Computed values

Q: What does HSE06 give for CsAgAu2Se2 (C2/m) (-1.6% biaxial strain in the (001) plane)?
A: The a is 10.15 angstrom, the b is 6.461 angstrom, the cell length c is 6.369 angstrom, the mass density is 6.327 g/cm3, the mean nearest-neighbour distance is 2.680 angstrom and the min. Ag–1NN distance is 2.536 angstrom.

Q: What does BEEF-vdW give for tetragonal PbGeSi4N8 (I-4, #82)?
A: The minimum optical phonon frequency ω_min at the Γ point (imaginary modes negative) is 115.5 cm-1.

Task: estimate the optB86b-vdW result for tetragonal TiCoNiAl (P4/nmm, #129).
Answer: electronic DOS in a window of about ±0.4 eV centered on the Fermi energy 0.809 states/eV per atom

Task: estimate the SCAN result for Ti2AuAg (I4/mmm) (remark: doubtful: it includes the strain energy of another functional's geometry).
Answer: ΔE relative to Pmma 90.42 meV per atom

Q: What does HSE06+D3 give for cubic Kr (Fm-3m, #225) (at a pressure of 3 GPa)?
A: The a is 5.211 angstrom, the mass density is 3.934 g/cm3, the mean nearest-neighbour distance is 3.684 angstrom, the min. Kr–1NN distance is 3.684 angstrom, the maximum distance from Kr to its first-shell neighbors is 3.684 angstrom and the dilatation ΔV/V is -35.18 %.
When Kr (fcc, Fm-3m) at ambient pressure is measured, a = 5.72 Å (58 K). When Kr (solid, Fm-3m) at ambient pressure is measured, the density is 3.07 g/cm³ (solidified gas).

Q: What does r²SCAN give for SnGeS2 (R-3m)?
A: The mass density is 4.829 g/cm3, the mean nearest-neighbour distance is 2.784 angstrom, the a is 3.950 angstrom, the cell length c is 39.01 angstrom and the average S-site bond length (6 nearest neighbors) is 2.802 angstrom.

Task: estimate the MACE-MPA-0 (machine-learned potential) result for Cs2Mg2KTlTe4 (Cm) (+3% shear strain between [100] and [010]).
Answer: energy difference ΔE with respect to the unstrained lattice 1.316 meV per atom and tangential stress 0.323 GPa

Task: estimate the DD-r2SCANH+SOC result for rhombohedral NaAlS2 (R-3m, #166).
Answer: calculated bandgap energy 2.63 eV

Task: estimate the MVS result for MgSnF6 (P-31c).
Answer: average electron effective mass 0.66 m0

Task: estimate the OFR2 result for monoclinic Hf2Fe7 (C2/m, #12).
Answer: electronic DOS in a window of about ±0.2 eV centered on the Fermi energy 0.715 states/eV per atom, spin polarisation of the electronic states near the Fermi level -11.87 % and largest on-site spin moment 2.275 μ_B

Task: estimate the EAM (force field) result for orthorhombic Fe5PtPdNi (Immm, #71).
Answer: volume per atom 12.2 A^3/atom

Task: estimate the PET-MAD-S 1.6 (machine-learned potential) result for Cu2SnP2 (P-3m1).
Answer: incompressibility 90 GPa

Q: What does r²SCAN give for orthorhombic Mg2CdHg2Te5 (C222_1, #20)?
A: The average electron effective mass is 0.10 m0.

Task: estimate the r²SCAN result for orthorhombic SrCu3O4 (Cmmm, #65).
Answer: a 5.469 angstrom, b 10.92 angstrom, cell length c 3.559 angstrom, mass density 5.350 g/cm3 and mean nearest-neighbour distance 2.013 angstrom

Q: What does PET-OMat-S (machine-learned potential) give for orthorhombic Li2GaAlO4 (Pmn2_1, #31)?
A: The incompressibility is 94 GPa.

Q: What does HSE06 give for Zn8Se3Te5 (P3m1)?
A: The calculated bandgap energy is 1.51 eV.

Task: estimate the PET-OMAD-S (machine-learned potential) result for tetragonal Hf5WZn2 (I4/mmm, #139).
Answer: enthalpy of formation -0.03 eV atom⁻¹

Q: What does LDA give for ε-W2C ((11-20) biaxial strain, ε = +2%)?
A: The electronic DOS in a window of about ±0.2 eV centered on the Fermi energy is 0.610 states/eV per atom.

Q: What does PBEsol+U+SOC give for hexagonal NpBr3 (P6_3/m, #176) ((0001) biaxial strain, ε = +0.8%)?
A: The largest on-site spin moment is 3.690 μ_B and the largest magnitude of the atomic orbital moment μL is 2.671 μ_B.

Q: What does r²SCAN give for MnCoNi14 (Amm2) (-2.4% uniaxial strain along [010])?
A: The volume per atom is 10.6 A^3/atom.

Q: What does SCAN give for cubic TaCoPtAl (F-43m, #216)?
A: The power reflection coefficient at 589 nm is 43.08 %, the index of refraction n for 589 nm light is 4.185, the k (589 nm) is 1.589, the index of refraction n for 193 nm light is 2.210 and the k (193 nm) is 2.227.

Task: estimate the vdW-DF-cx result for orthorhombic ordered Sn0.5Si0.125Ge0.375 (Pmm2, #25).
Answer: electronic DOS in a window of about ±0.2 eV centered on the Fermi energy 0.099 states/eV per atom

Task: estimate the PET-OMat-S (machine-learned potential) result for tetragonal ScRuC2 (P4/nmm, #129) (lattice fixed to that of ScFeC2).
Answer: incompressibility 363 GPa

Task: estimate the HSE06 result for monoclinic W2Ta2C3 (C2/m, #12).
Answer: calculated bandgap energy 0.00 eV